First-principles data

Q: What does r²SCAN give for MoGaYO6 (P21/c, monoclinic)?
A: The formation energy is -2.60 eV per atom.

Task: estimate the r²SCAN result for Ru2MnTi3O (Fd-3m, cubic).
Answer: crystal density 7.46 g cm⁻³, decomposition energy (negative if stable) 186 meV per atom, E_coh 5.77 eV per atom and total density of states (TDOS) at EF 0.76 per eV per atom

Task: estimate the r²SCAN result for the (201) surface of Al2Ga2AuCu (P4mm, tetragonal).
Answer: specific surface energy 1.16 J/m2

Q: What does r2SCAN+rVV10 give for In2Ge3Sb2 (Imm2)?
A: The crystal density is 5.62 g cm⁻³, the decomposition energy (negative if stable) is 92 meV per atom, the E_coh is 3.32 eV per atom and the total density of states (TDOS) at EF is 0.01 per eV per atom.

Task: estimate the r2SCAN+U+rVV10 result for the (010) surface of Ga2MnCl8 (Pc, monoclinic).
Answer: specific surface energy 0.12 J/m2

Task: estimate the r2SCAN+rVV10 result for AgSbTeSe (R3m, rhombohedral).
Answer: average volume per atom 25.6 Å³/atom

Q: What does r²SCAN give for VLa6N (I4mm, tetragonal)?
A: The total magnetic moment per atom is 0.00 μ_B/atom.

Task: estimate the PBEsol+DMFT at 600 K with a fixed double counting result for CrTa17C9 (P3m1, trigonal) (double counting: fixed, bands: pbesol, kelvin: 600).
Answer: magnetic-ion share of the DMFT DOS at the gap edge where that share is smaller (0 if gapless or if a wide band sets the gap) 0.00 %

Task: estimate the HSE result for NiCuF7 (Imma, orthorhombic).
Answer: theoretical energy band gap 1.86 eV

Task: estimate the r²SCAN result for PtOF2 (Cmc21, orthorhombic).
Answer: formation energy -1.14 eV per atom

Task: estimate the r²SCAN result for Ni6NdCa (P4/mmm, tetragonal) (remark: 4f levels left out).
Answer: theoretical energy band gap 0.00 eV

Task: estimate the r2SCAN+rVV10 result for AgBi3 (Pnma).
Answer: average volume per atom 28.4 Å³/atom

Task: estimate the r²SCAN result for Ca6Cu5PS7 (P63/mmc).
Answer: formation energy -1.58 eV per atom

Task: estimate the r²SCAN result for AlCo2Si2 (P-3m1, trigonal).
Answer: average volume per atom 12.0 Å³/atom

Task: estimate the r2SCAN+rVV10 result for TaGa2Se5 (P1, triclinic).
Answer: total magnetic moment per atom 0.00 μ_B/atom

Task: estimate the r2SCAN+DMFT at 600 K with a fixed double counting, paramagnetic result for Pd2NiCo (P-6m2, hexagonal) (double counting: fixed, bands: r2scan, kelvin: 600).
Answer: DMFT-calculated electronic gap of the paramagnet 0.0 eV